Relaxed structures from a DFT study of Cr on Mg's site in Mg3CdTe4 (P-43m)

They can include metastable forms and reference structures, such as a clean host or a free molecule. Learned potentials proposed many of the starting structures, and made any amorphous part.

A periodic cell (Cd6CrMg17Te24, charge +4), relaxed in r2SCAN+rVV10 with forces of up to 0.10 eV/Å left:
48
Lattice="6.4584 -6.4584 6.4584 6.4584 -6.4584 -6.4584 6.4584 12.9167 0" pbc="T T T"
Te 11.316 -1.701 -4.78
Te 8.056 1.637 -4.728
Te 11.322 4.817 -4.731
Te 7.841 -4.658 -4.637
Mg 9.779 0.025 -3.305
Mg 9.61 6.431 -3.3
Mg 9.753 -6.52 -3.163
Cr 6.457 -3.233 -3.217
Mg 12.951 3.128 -3.227
Te 5.055 -4.653 -1.795
Te 7.866 -1.801 -1.797
Te 11.307 -4.83 -1.656
Te 4.806 1.662 -1.653
Te 14.573 4.794 -1.657
Te 14.599 -1.648 -1.599
Te 11.292 1.589 -1.624
Te 8.091 4.858 -1.634
Cd 13.079 -6.347 -0.088
Mg 9.686 3.225 -0.071
Mg 9.775 -3.279 0.016
Mg 16.152 -3.236 0.05
Cd 12.962 -0.007 -0.01
Mg 16.11 3.144 -0.028
Mg 3.277 3.314 -0.024
Cd 6.431 6.45 -0.01
Mg 9.604 9.738 0.016
Cd 6.35 0.11 0.074
Cd 13.027 6.338 0.073
Te 8.114 -4.816 1.584
Te 4.808 -1.651 1.597
Te 11.26 -1.593 1.591
Te 8.151 1.595 1.583
Te 11.221 4.86 1.578
Te 8.118 8.054 1.593
Te 14.533 1.695 1.675
Te 11.527 -8.262 1.822
Mg 6.465 -3.237 3.191
Mg 12.881 -3.133 3.227
Mg 9.699 -0.002 3.244
Mg 6.571 3.202 3.226
Mg 12.797 3.238 3.213
Mg 9.674 6.458 3.244
Mg 9.625 -6.399 3.298
Te 4.852 -4.791 4.819
Te 8.074 -1.676 4.819
Te 14.525 4.81 4.783
Te 11.245 1.63 4.861
Cd 12.769 6.328 6.362

A periodic cell (Cd6CrMg17Te24, charge +4, atomic moments summing to 3.2 μB), relaxed in r2SCAN+rVV10:
48
Lattice="6.4584 -6.4584 6.4584 6.4584 -6.4584 -6.4584 6.4584 12.9167 0" pbc="T T T"
Te 8.068 1.662 -4.755
Te 11.298 4.787 -4.757
Te 7.952 -4.742 -4.708
Mg 9.676 -0.053 -3.287
Mg 9.702 6.504 -3.287
Mg 9.699 -6.465 -3.181
Cr 6.453 -3.225 -3.226
Mg 12.977 3.151 -3.226
Te 4.984 -4.735 -1.72
Te 7.944 -1.736 -1.719
Te 11.265 1.571 -1.665
Te 8.114 4.889 -1.662
Te 8.147 -8.141 -1.616
Te 11.317 -4.849 -1.612
Te 14.578 -1.646 -1.64
Te 4.779 1.683 -1.612
Mg 9.694 3.226 -0.064
Cd 6.564 -6.519 0.011
Cd 13.019 -6.427 -0.014
Mg 9.684 -3.296 -0.026
Mg 3.242 -3.172 -0.035
Mg 16.143 -3.239 0.042
Cd 6.367 0.04 0.008
Cd 12.958 -0.036 -0.018
Cd 19.284 -0.047 -0.014
Mg 16.178 3.156 0.029
Mg 3.201 3.29 0.033
Cd 6.436 6.474 -0.023
Te 4.804 -1.623 1.643
Te 11.223 -1.608 1.575
Te 8.108 1.604 1.562
Te 14.497 1.654 1.644
Te 4.878 4.811 1.646
Te 11.266 4.851 1.563
Te 8.156 8.074 1.57
Te 11.414 -8.175 1.741
Te 8.12 -4.845 1.65
Mg 6.461 -3.234 3.224
Mg 12.872 -3.156 3.236
Mg 9.67 0 3.228
Mg 6.517 3.181 3.22
Mg 12.855 3.263 3.219
Mg 9.715 6.447 3.223
Mg 9.683 -6.458 3.286
Te 4.834 -4.83 4.825
Te 8.09 -1.637 4.825
Te 11.254 1.647 4.828
Te 14.519 4.836 4.839

A periodic cell (Cd6CrMg17Te24, charge +2, atomic moments summing to 2 μB), relaxed in r2SCAN+rVV10:
48
Lattice="6.4584 -6.4584 6.4584 6.4584 -6.4584 -6.4584 6.4584 12.9167 0" pbc="T T T"
Te 11.322 -1.663 -4.806
Te 8.078 1.65 -4.781
Te 11.3 4.801 -4.782
Te 7.958 -4.734 -4.716
Mg 9.721 -0.002 -3.296
Mg 9.664 6.457 -3.294
Mg 9.693 -6.48 -3.173
Cr 6.456 -3.224 -3.216
Mg 12.941 3.163 -3.231
Te 4.955 -4.734 -1.722
Te 7.971 -1.729 -1.723
Te 11.303 -4.862 -1.623
Te 14.574 -1.653 -1.634
Te 11.276 1.589 -1.645
Te 4.8 1.671 -1.621
Te 14.578 4.783 -1.624
Te 8.112 4.858 -1.649
Cd 6.538 -6.518 0.027
Cd 13.028 -6.426 -0.023
Mg 9.72 -3.285 0.004
Mg 3.204 -3.178 0.001
Mg 16.15 -3.236 0.014
Cd 6.383 0.047 0.026
Cd 12.938 -0.018 -0.021
Cd 19.27 -0.042 -0.022
Mg 9.691 3.223 -0.049
Mg 16.146 3.155 0.016
Mg 3.231 3.296 0.018
Cd 6.453 6.461 -0.021
Te 8.116 -4.843 1.63
Te 4.805 -1.624 1.634
Te 11.258 -1.626 1.593
Te 8.119 1.601 1.585
Te 11.257 4.85 1.585
Te 8.123 8.079 1.589
Te 11.409 -8.18 1.734
Te 14.516 1.655 1.653
Mg 6.462 -3.233 3.217
Mg 12.897 -3.17 3.229
Mg 9.706 0.004 3.22
Mg 6.511 3.189 3.228
Mg 12.863 3.258 3.226
Mg 9.674 6.45 3.22
Mg 9.683 -6.441 3.289
Te 8.071 -8.065 4.833
Te 4.826 -4.819 4.81
Te 8.098 -1.647 4.807
Te 11.27 1.637 4.828

A periodic cell (Cd6CrMg17Te24, atomic moments summing to 3.3 μB), relaxed in r2SCAN+rVV10:
48
Lattice="6.4584 -6.4584 6.4584 6.4584 -6.4584 -6.4584 6.4584 12.9167 0" pbc="T T T"
Te 8.121 -4.713 -4.849
Te 8.108 1.58 -4.815
Te 11.273 4.871 -4.815
Mg 9.679 -6.394 -3.231
Cr 6.465 -3.251 -3.226
Mg 9.683 -0.087 -3.228
Mg 6.503 3.221 -3.236
Mg 12.877 3.237 -3.227
Mg 9.696 6.54 -3.232
Te 8.051 -8.04 -1.67
Te 4.875 1.58 -1.676
Te 17.717 1.646 -1.65
Te 8.124 4.853 -1.652
Te 11.329 -4.863 -1.596
Te 4.795 -4.685 -1.611
Te 8.121 -1.781 -1.618
Te 14.562 -1.659 -1.633
Te 11.258 1.599 -1.648
Mg 3.311 3.227 -0.066
Mg 16.076 3.233 -0.058
Cd 12.911 -12.839 0.026
Cd 12.927 -6.552 0.037
Cd 6.432 -6.389 -0.031
Mg 16.151 -3.235 0.028
Cd 6.485 -0.083 -0.037
Cd 12.917 -0.013 -0.018
Mg 9.686 3.223 -0.017
Cd 6.471 6.462 -0.012
Mg 9.744 -3.285 0.057
Mg 9.625 9.743 0.06
Te 11.267 -8.22 1.628
Te 8.097 1.6 1.594
Te 14.511 1.659 1.621
Te 4.868 4.796 1.625
Te 11.272 4.85 1.596
Te 8.104 -4.857 1.662
Te 4.813 -1.607 1.661
Te 11.31 -1.637 1.652
Te 8.067 8.094 1.661
Mg 9.705 -6.525 3.226
Mg 6.461 -3.231 3.226
Mg 9.699 0.01 3.219
Mg 6.485 3.183 3.229
Mg 12.89 3.264 3.224
Mg 9.681 6.447 3.225
Te 8.123 -1.647 4.804
Te 11.282 1.645 4.827
Te 14.509 4.854 4.85

A periodic cell (Cd6CrMg17Te24, charge -2, atomic moments summing to 2 μB), relaxed in r2SCAN+rVV10 with forces of up to 0.12 eV/Å left:
48
Lattice="6.4584 -6.4584 6.4584 6.4584 -6.4584 -6.4584 6.4584 12.9167 0" pbc="T T T"
Te 11.292 -1.629 -4.831
Te 11.287 4.828 -4.831
Te 8.034 -4.663 -4.669
Mg 9.644 -6.42 -3.26
Mg 9.67 0 -3.243
Mg 6.433 3.206 -3.22
Mg 12.911 3.243 -3.242
Mg 9.718 6.469 -3.219
Cr 6.391 -3.148 -3.146
Te 4.861 -4.822 -1.661
Te 11.281 -4.813 -1.657
Te 8.141 -1.687 -1.692
Te 14.566 -1.662 -1.662
Te 11.271 1.645 -1.656
Te 8.101 -8.102 -1.644
Te 4.789 1.634 -1.628
Te 8.098 4.811 -1.65
Cd 6.493 -0.079 -0.074
Mg 9.715 -9.675 0
Cd 12.861 -6.502 -0.022
Mg 3.279 -3.249 -0.044
Mg 9.665 -3.247 -0.003
Mg 16.149 -3.228 0.021
Cd 12.919 -0.01 -0.01
Mg 3.191 3.207 0.042
Mg 9.684 3.221 0.008
Cd 12.875 6.446 -0.03
Cd 6.489 6.454 0.009
Cd 0.148 0.05 0.052
Te 11.311 -8.129 1.637
Te 8.08 -4.846 1.636
Te 14.523 -4.832 1.613
Te 11.266 -1.654 1.644
Te 4.801 -1.631 1.642
Te 8.088 1.627 1.628
Te 14.561 1.635 1.635
Te 8.117 8.103 1.637
Te 11.274 4.796 1.656
Mg 9.717 -6.503 3.196
Mg 6.442 -3.23 3.218
Mg 9.687 0.005 3.226
Mg 6.463 3.22 3.212
Mg 12.933 3.208 3.231
Mg 9.709 6.469 3.244
Te 4.842 -4.826 4.829
Te 8.108 -1.643 4.809
Te 11.286 1.628 4.834
Te 14.583 4.773 4.78

A periodic cell (Cd6CrMg17Te24, charge -2, atomic moments summing to 3.3 μB), relaxed in r2SCAN+rVV10:
48
Lattice="6.4584 -6.4584 6.4584 6.4584 -6.4584 -6.4584 6.4584 12.9167 0" pbc="T T T"
Te 8.089 -4.77 -4.785
Te 11.271 -1.644 -4.823
Te 8.089 1.633 -4.837
Te 11.291 4.828 -4.839
Mg 9.666 -6.433 -3.261
Cr 6.436 -3.21 -3.207
Mg 12.907 -3.23 -3.233
Mg 9.665 -0.012 -3.221
Mg 6.45 3.201 -3.23
Mg 12.914 3.244 -3.236
Mg 9.716 6.468 -3.219
Te 8.098 -8.096 -1.653
Te 4.824 -4.818 -1.652
Te 8.107 -1.658 -1.663
Te 14.565 -1.651 -1.654
Te 11.279 1.645 -1.655
Te 8.104 4.797 -1.664
Te 11.273 -4.812 -1.647
Te 1.654 -1.655 -1.65
Te 4.82 1.622 -1.638
Mg 9.706 -9.664 0.003
Cd 12.868 -6.494 0.012
Mg 3.261 -3.253 -0.016
Mg 9.661 -3.219 -0.014
Mg 16.153 -3.233 0.004
Cd 0.084 0.031 0.026
Cd 6.495 -0.046 -0.029
Cd 12.912 -0.01 0.005
Mg 3.215 3.199 0.008
Mg 9.688 3.222 0
Cd 6.489 6.442 0.011
Cd 12.889 6.469 -0.027
Te 8.084 -4.819 1.636
Te 4.815 -1.639 1.642
Te 8.094 1.644 1.644
Te 14.568 1.64 1.637
Te 11.28 4.8 1.649
Te 11.272 -8.115 1.65
Te 11.267 -1.659 1.654
Te 8.112 8.107 1.656
Mg 9.699 -6.472 3.196
Mg 6.454 -3.227 3.223
Mg 9.683 -0.004 3.23
Mg 12.931 3.218 3.232
Mg 9.708 6.461 3.237
Te 4.84 -4.824 4.83
Te 8.096 -1.641 4.818
Te 11.288 1.628 4.821

A periodic cell (Cd6CrMg17Te24, charge -1, atomic moments summing to 3.8 μB), relaxed in r2SCAN+rVV10:
48
Lattice="6.4584 -6.4584 6.4584 6.4584 -6.4584 -6.4584 6.4584 12.9167 0" pbc="T T T"
Te 8.077 -4.812 -4.818
Te 11.278 -1.64 -4.832
Te 8.092 1.617 -4.841
Te 11.284 4.834 -4.84
Mg 9.66 -6.44 -3.262
Cr 6.47 -3.232 -3.213
Mg 12.907 -3.232 -3.231
Mg 9.666 -0.025 -3.213
Mg 6.465 3.201 -3.23
Mg 12.91 3.246 -3.232
Mg 9.716 6.48 -3.211
Te 11.284 -11.282 -1.631
Te 8.088 -8.089 -1.637
Te 4.832 -4.813 -1.643
Te 11.268 -4.818 -1.647
Te 1.648 -1.646 -1.645
Te 8.097 -1.649 -1.64
Te 14.552 -1.638 -1.635
Te 4.83 1.619 -1.631
Te 11.281 1.633 -1.638
Te 8.102 4.812 -1.644
Mg 9.711 -9.65 0.011
Cd 12.867 -6.486 0
Mg 3.257 -3.249 -0.015
Mg 9.664 -3.219 -0.012
Mg 16.149 -3.235 0.005
Cd 0.051 0.018 0
Cd 6.494 -0.036 -0.023
Cd 12.917 0.003 0.004
Mg 3.209 3.19 0.008
Mg 9.692 3.228 0.01
Cd 6.469 6.443 0.002
Cd 12.887 6.483 -0.025
Te 11.304 -8.113 1.648
Te 8.091 -4.833 1.636
Te 4.825 -1.632 1.636
Te 11.293 -1.644 1.637
Te 8.095 1.635 1.642
Te 14.561 1.634 1.627
Te 11.286 4.82 1.646
Te 8.089 8.094 1.637
Mg 9.716 -6.482 3.198
Mg 6.459 -3.231 3.223
Mg 9.689 -0.011 3.227
Mg 12.93 3.224 3.228
Mg 9.691 6.466 3.233
Te 8.097 -1.635 4.823
Te 11.288 1.626 4.823

A periodic cell (Cd6CrMg17Te24, charge +1, atomic moments summing to 2.7 μB), relaxed in r2SCAN+rVV10:
48
Lattice="6.4584 -6.4584 6.4584 6.4584 -6.4584 -6.4584 6.4584 12.9167 0" pbc="T T T"
Cd 6.407 -6.396 -6.385
Te 8.106 1.621 -4.792
Te 11.281 4.838 -4.786
Te 8.146 -4.782 -4.712
Cr 6.459 -3.253 -3.317
Mg 9.727 -0.039 -3.276
Mg 9.651 6.491 -3.273
Mg 9.773 -6.504 -3.183
Mg 12.921 3.206 -3.228
Te 4.849 -4.677 -1.731
Te 8.045 -1.781 -1.749
Te 8.11 4.846 -1.651
Te 11.273 -11.252 -1.608
Te 8.1 -8.089 -1.638
Te 11.36 -4.897 -1.586
Te 14.575 -1.655 -1.639
Te 4.829 1.626 -1.645
Te 11.271 1.6 -1.647
Cd 6.461 -6.413 -0.071
Cd 6.456 -0.053 -0.069
Mg 9.726 -3.296 -0.018
Mg 3.178 -3.164 -0.004
Mg 16.155 -3.232 0.018
Cd 12.917 -0.028 -0.022
Mg 9.689 3.224 -0.024
Mg 16.099 3.206 0.023
Mg 3.296 3.25 0.011
Cd 6.472 6.474 -0.019
Cd 12.977 -6.534 0.08
Te 8.072 -4.816 1.608
Te 4.846 -1.646 1.609
Te 11.26 -1.648 1.608
Te 8.107 1.569 1.569
Te 14.483 1.657 1.643
Te 4.901 4.795 1.645
Te 11.268 4.885 1.568
Te 8.113 8.1 1.619
Te 11.25 -8.141 1.774
Mg 6.461 -3.231 3.236
Mg 12.915 -3.21 3.219
Mg 9.688 -0.013 3.229
Mg 6.518 3.16 3.229
Mg 12.858 3.286 3.224
Mg 9.692 6.466 3.235
Mg 9.605 -6.415 3.279
Te 8.111 -1.67 4.848
Te 11.27 1.638 4.82
Te 14.472 4.887 4.866

A periodic cell (Cd12CrMg35Te48, charge +2, atomic moments summing to 2 μB), relaxed in r2SCAN+rVV10:
96
Lattice="6.4584 12.9167 6.4584 6.4584 6.4584 -12.9167 -6.4584 12.9167 -6.4584" pbc="T T T"
Te 1.528 21.094 -17.665
Mg 3.238 19.367 -16.095
Te 1.625 17.726 -14.556
Te 4.824 14.528 -14.532
Te 4.793 27.436 -14.541
Mg 3.236 16.145 -12.898
Cd 0.065 19.347 -12.876
Mg 3.24 22.556 -12.904
Te 1.655 14.522 -11.27
Te 8.088 14.569 -11.258
Te -1.64 17.752 -11.297
Te 4.815 17.756 -11.283
Te 1.625 21.023 -11.264
Te 8.092 21.025 -11.28
Te 4.806 24.19 -11.301
Te 4.954 11.192 -11.182
Cr 6.459 9.666 -9.667
Mg 0.004 16.144 -9.679
Mg 6.459 16.192 -9.68
Mg 3.234 19.376 -9.665
Mg 6.459 22.607 -9.68
Mg 3.228 25.808 -9.676
Mg 6.457 29.024 -9.685
Mg 3.224 12.924 -9.631
Mg -0.003 22.601 -9.642
Te 4.912 8.17 -8.155
Te 7.974 11.205 -8.172
Te 1.623 11.278 -8.097
Te -1.659 14.55 -8.077
Te 4.829 14.57 -8.102
Te 1.625 17.741 -8.086
Te 8.1 17.761 -8.08
Te 4.818 21.026 -8.088
Te 1.633 24.196 -8.077
Te 8.114 24.199 -8.061
Te 4.82 27.454 -8.092
Mg 9.678 16.148 -6.468
Mg -3.212 16.195 -6.465
Cd 6.446 19.386 -6.464
Cd 12.844 19.35 -6.489
Mg 9.677 22.561 -6.458
Mg 3.229 29.051 -6.468
Mg 3.21 9.743 -6.438
Cd 0.004 12.933 -6.446
Cd 6.389 12.958 -6.419
Mg 3.23 16.167 -6.445
Cd 0.009 19.389 -6.446
Mg 3.218 22.6 -6.443
Cd 6.447 25.824 -6.448
Te 1.645 8.095 -4.844
Te -1.654 11.302 -4.822
Te 4.834 11.268 -4.808
Te 1.654 14.546 -4.828
Te 8.108 14.525 -4.838
Te -1.626 17.727 -4.809
Te 4.838 17.748 -4.82
Te 11.288 17.728 -4.808
Te 1.626 21.016 -4.796
Te 8.087 21.024 -4.81
Te 4.813 24.2 -4.815
Mg 9.672 19.368 -3.277
Mg 3.234 6.472 -3.227
Mg 0 9.694 -3.228
Mg 3.234 12.926 -3.213
Mg 0.029 16.139 -3.226
Mg 6.471 16.15 -3.239
Mg 3.226 19.369 -3.227
Mg -0.024 22.601 -3.214
Mg 6.429 22.604 -3.226
Mg 3.217 25.832 -3.233
Te 1.628 4.81 -1.642
Te 4.808 8.085 -1.615
Te 1.631 11.282 -1.637
Te -1.632 14.558 -1.643
Te 4.841 14.56 -1.643
Te 1.64 17.735 -1.635
Te 8.119 17.76 -1.64
Te 4.81 21.014 -1.634
Te 1.625 24.213 -1.605
Cd 0.074 6.498 -0.024
Mg 3.233 9.706 0.005
Cd 0.011 12.922 0.011
Cd 6.453 12.918 0.001
Mg 3.234 16.141 -0.008
Cd 0.01 19.361 -0.001
Cd 6.446 19.378 -0.014
Mg 3.223 22.595 0.01
Te 4.822 11.286 1.646
Te 8.098 14.552 1.63
Te 4.825 17.743 1.623
Te 1.64 20.997 1.642
Mg 3.24 6.464 3.182
Mg 3.218 12.921 3.218
Mg 6.457 16.145 3.193
Mg 3.232 19.356 3.226
Te 4.825 14.57 4.816

A periodic cell (Cd12CrMg35Te48, atomic moments summing to 3.3 μB), relaxed in r2SCAN+rVV10:
96
Lattice="6.4584 12.9167 6.4584 6.4584 6.4584 -12.9167 -6.4584 12.9167 -6.4584" pbc="T T T"
Mg 3.209 19.421 -16.159
Mg 3.238 12.912 -16.133
Mg 0.008 16.156 -16.14
Mg 3.219 25.767 -16.108
Te 1.628 17.775 -14.557
Te 4.83 14.524 -14.517
Te 4.81 27.448 -14.536
Cd 6.454 12.841 -12.883
Cd 0.006 12.914 -12.919
Mg -3.222 16.147 -12.918
Mg 3.226 16.154 -12.929
Cd -0.015 19.43 -12.943
Mg 3.274 22.551 -12.869
Cd 6.469 25.829 -12.903
Te 4.821 11.155 -11.284
Te 1.664 14.533 -11.288
Te 8.094 14.49 -11.258
Te 4.832 17.721 -11.275
Te -1.621 17.757 -11.303
Te 1.642 20.989 -11.254
Te 4.84 24.19 -11.269
Te 8.103 27.469 -11.266
Mg 3.254 6.506 -9.666
Cr 6.462 9.674 -9.674
Mg -3.226 12.912 -9.686
Mg 3.254 12.863 -9.708
Mg 0.021 16.146 -9.713
Mg 6.465 16.113 -9.686
Mg 3.236 19.347 -9.677
Mg 0.007 22.597 -9.676
Mg 6.463 22.587 -9.682
Mg 3.24 25.824 -9.683
Te 4.81 8.205 -8.072
Te 8.104 11.153 -8.067
Te 1.616 11.29 -8.093
Te 4.844 14.496 -8.101
Te -1.617 14.556 -8.115
Te 1.645 17.717 -8.08
Te 8.091 17.719 -8.088
Te 4.826 20.993 -8.092
Te 1.647 24.19 -8.088
Te 8.088 24.191 -8.1
Te 4.83 27.471 -8.095
Cd 0.003 6.459 -6.456
Cd -0.007 12.925 -6.45
Cd 6.493 12.859 -6.472
Mg 3.251 16.109 -6.465
Mg -3.182 16.176 -6.49
Cd 0.021 19.375 -6.454
Cd 6.456 19.354 -6.454
Mg 3.238 22.593 -6.455
Mg 9.656 22.557 -6.491
Mg -3.226 9.688 -6.448
Mg 3.188 9.735 -6.411
Cd -6.433 12.963 -6.433
Mg 9.706 16.157 -6.436
Te 1.619 8.098 -4.805
Te -1.646 11.295 -4.809
Te 4.833 11.287 -4.799
Te 1.647 14.539 -4.813
Te 8.107 14.531 -4.833
Te -4.814 14.659 -4.83
Te -1.608 17.741 -4.817
Te 4.824 17.719 -4.819
Te 11.301 17.775 -4.805
Te 1.647 21.01 -4.807
Te 8.077 20.997 -4.819
Te 4.826 24.197 -4.827
Mg 3.238 6.464 -3.238
Mg -0.021 9.682 -3.203
Mg 3.237 12.914 -3.206
Mg 0.014 16.136 -3.221
Mg 6.48 16.139 -3.23
Mg 3.236 19.362 -3.223
Mg -0.001 22.593 -3.209
Mg 6.452 22.601 -3.228
Te 1.645 4.819 -1.653
Te 4.832 8.082 -1.629
Te 1.648 11.258 -1.623
Te -1.611 14.532 -1.628
Te 4.837 14.557 -1.627
Te 1.641 17.732 -1.623
Te 8.113 17.754 -1.638
Te 4.82 21.009 -1.631
Te 1.634 24.207 -1.615
Mg 3.222 9.646 0.019
Cd 0.014 12.895 0.01
Cd 6.462 12.904 0.002
Mg 3.235 16.139 0.01
Te 4.829 11.256 1.63
Te 1.645 14.539 1.643
Te 8.101 14.546 1.628
Te 4.827 17.738 1.638
Mg 3.232 12.887 3.227
Mg 6.462 16.135 3.222
Te 4.825 14.535 4.806

A periodic cell (Cd12CrMg35Te48, charge -1, atomic moments summing to 3.8 μB), relaxed in r2SCAN+rVV10:
96
Lattice="6.4584 12.9167 6.4584 6.4584 6.4584 -12.9167 -6.4584 12.9167 -6.4584" pbc="T T T"
Te 1.628 21.025 -17.725
Mg 3.199 19.39 -16.172
Mg 3.232 12.918 -16.137
Mg 0.002 16.161 -16.144
Te 4.812 21.008 -14.556
Te 1.633 17.746 -14.544
Mg 3.259 9.709 -12.895
Cd 0.012 12.924 -12.918
Cd 6.421 12.89 -12.889
Mg 3.225 16.146 -12.923
Cd -0.039 19.405 -12.947
Cd 6.447 19.381 -12.924
Mg 3.204 22.624 -12.936
Cd 6.451 25.843 -12.914
Te 4.837 11.26 -11.267
Te 1.641 14.553 -11.276
Te -1.63 17.736 -11.274
Te 4.827 17.734 -11.28
Te 1.638 21.001 -11.286
Te 4.828 24.193 -11.281
Mg 3.256 6.473 -9.662
Mg 0.017 9.691 -9.686
Cr 6.462 9.683 -9.682
Mg -3.225 12.914 -9.682
Mg 3.261 12.89 -9.714
Mg 9.662 12.892 -9.664
Mg 0 16.141 -9.689
Mg 6.459 16.127 -9.687
Mg 3.225 19.372 -9.694
Mg 9.691 19.371 -9.68
Mg 6.461 22.606 -9.685
Mg 3.233 25.835 -9.694
Te 4.825 8.11 -8.11
Te 1.645 11.285 -8.092
Te 8.089 11.264 -8.107
Te 4.823 14.544 -8.089
Te -1.633 14.554 -8.096
Te 1.635 17.739 -8.09
Te 8.089 17.733 -8.091
Te 4.823 21.006 -8.094
Te 11.279 21.004 -8.093
Te 1.634 24.197 -8.098
Te 8.095 24.193 -8.094
Te 4.823 27.472 -8.093
Mg 3.233 3.237 -6.453
Cd 0.01 6.465 -6.454
Mg -3.227 9.694 -6.456
Mg 3.253 9.664 -6.479
Cd 0 12.913 -6.467
Cd 6.5 12.891 -6.486
Mg 3.232 16.137 -6.464
Cd -0.011 19.369 -6.456
Mg 3.233 22.606 -6.46
Cd -6.423 12.945 -6.431
Mg -3.258 16.12 -6.441
Mg 9.694 16.145 -6.449
Cd 6.469 19.382 -6.45
Te 1.638 8.098 -4.815
Te -1.63 11.283 -4.823
Te 4.825 11.287 -4.832
Te 1.633 14.553 -4.821
Te 8.093 14.56 -4.813
Te -1.644 17.738 -4.827
Te 4.821 17.74 -4.824
Te 11.285 17.744 -4.827
Te 1.638 21.007 -4.828
Te 8.104 21.009 -4.82
Te 4.83 24.199 -4.826
Mg 0 3.23 -3.214
Mg 3.226 6.448 -3.229
Mg -0.002 9.689 -3.231
Mg 6.458 9.685 -3.249
Mg 3.231 12.907 -3.238
Mg -0.015 16.144 -3.232
Mg 6.459 16.148 -3.225
Mg 3.23 19.374 -3.226
Mg 0.004 22.603 -3.23
Te 1.633 4.828 -1.629
Te -1.634 8.103 -1.642
Te 4.825 8.097 -1.641
Te 1.636 11.283 -1.631
Te 4.817 14.55 -1.636
Te 1.63 17.739 -1.634
Te 8.089 17.738 -1.632
Te -1.635 21.016 -1.643
Te 4.825 21.013 -1.638
Te 1.636 24.191 -1.643
Mg 3.225 9.678 0.003
Cd 6.463 12.92 0
Mg 3.228 16.148 0.004
Te 1.639 8.087 1.633
Te 4.826 11.28 1.63
Te 1.637 14.547 1.637
Te 8.095 14.553 1.638
Te 4.825 17.742 1.635
Te 1.638 21.012 1.64

A periodic cell (Cd12CrMg35Te48, charge +1, atomic moments summing to 2.7 μB), relaxed in r2SCAN+rVV10:
96
Lattice="6.4584 12.9167 6.4584 6.4584 6.4584 -12.9167 -6.4584 12.9167 -6.4584" pbc="T T T"
Te 1.638 21.041 -17.587
Mg 3.236 12.912 -16.118
Mg -0.005 16.132 -16.124
Mg 3.288 19.325 -16.068
Te 4.841 14.518 -14.497
Te 1.63 17.726 -14.53
Te 4.8 27.443 -14.527
Cd 6.418 6.498 -12.862
Cd -0.025 12.926 -12.897
Cd 6.499 12.899 -12.865
Mg 3.238 16.14 -12.889
Cd 0.02 19.406 -12.934
Mg 3.255 22.549 -12.902
Cd 6.47 25.833 -12.892
Te 1.615 14.566 -11.266
Te 4.828 17.743 -11.269
Te -1.642 17.783 -11.308
Te 1.625 21.014 -11.268
Te 8.109 21.021 -11.254
Te 4.809 24.191 -11.289
Te 4.799 11.249 -11.182
Te 8.102 14.547 -11.239
Te 8.098 27.467 -11.249
Cr 6.443 9.706 -9.762
Mg -3.249 12.92 -9.665
Mg -0.017 16.178 -9.683
Mg 6.463 16.166 -9.666
Mg 3.227 19.372 -9.677
Mg 9.694 19.385 -9.661
Mg 0.002 22.604 -9.658
Mg 6.45 22.606 -9.677
Mg 3.224 25.818 -9.678
Mg 3.168 12.96 -9.63
Te 4.9 8.201 -8.177
Te 8.036 11.14 -8.165
Te 1.599 11.292 -8.074
Te -1.652 14.563 -8.072
Te 4.829 14.554 -8.088
Te 1.636 17.739 -8.079
Te 8.097 17.754 -8.07
Te 4.807 21.02 -8.088
Te 11.279 21.044 -8.055
Te 1.63 24.201 -8.074
Te 8.076 24.213 -8.073
Te 4.802 27.47 -8.086
Mg 3.219 3.235 -6.452
Mg 3.217 9.739 -6.453
Cd 6.438 12.883 -6.485
Cd 6.435 19.381 -6.46
Mg -3.243 9.695 -6.426
Cd -0.014 12.938 -6.42
Mg 9.682 16.149 -6.446
Mg -3.205 16.166 -6.422
Mg 3.236 16.153 -6.439
Cd 0.026 19.395 -6.442
Mg 3.218 22.605 -6.439
Mg 9.634 22.6 -6.446
Te 8.092 14.508 -4.854
Te 1.659 8.089 -4.835
Te -1.619 11.263 -4.793
Te 4.835 11.274 -4.814
Te 1.654 14.547 -4.807
Te -1.6 17.736 -4.804
Te 4.828 17.745 -4.807
Te 11.276 17.744 -4.792
Te 1.632 21.026 -4.782
Te 8.058 21.025 -4.807
Te 4.801 24.21 -4.806
Mg 9.667 19.398 -3.252
Mg 0 3.233 -3.224
Mg 3.231 6.463 -3.206
Mg 0.021 9.661 -3.196
Mg 3.244 12.916 -3.208
Mg 0.035 16.142 -3.205
Mg 6.474 16.137 -3.242
Mg -3.213 19.348 -3.238
Mg 3.229 19.375 -3.21
Mg -0.012 22.613 -3.184
Mg 6.42 22.614 -3.211
Te 1.636 4.807 -1.601
Te 4.824 8.089 -1.613
Te 1.653 11.269 -1.618
Te -1.594 14.538 -1.614
Te 4.838 14.562 -1.63
Te 1.645 17.744 -1.608
Te 8.102 17.762 -1.638
Te 4.802 21.023 -1.611
Te 1.61 24.239 -1.569
Mg 3.244 9.688 0.028
Cd 0.037 12.906 0.034
Cd 6.454 12.92 0.015
Mg 3.241 16.145 0.015
Cd 6.444 19.381 0.005
Te 8.093 14.559 1.649
Te 4.828 11.289 1.666
Te 4.827 17.747 1.653
